Calculated properties

ordered Cd0.75Zn0.25S0.75Te0.25(11-20) surface (R3m), slab thickness = 12.4 Å; HSE06; electron affinity: 4.36 eV
Cd6S2Se3Te(10-10) surface (P31m), slab thickness = 19.3 Å; rSCAN; electron affinity: 4.42 eV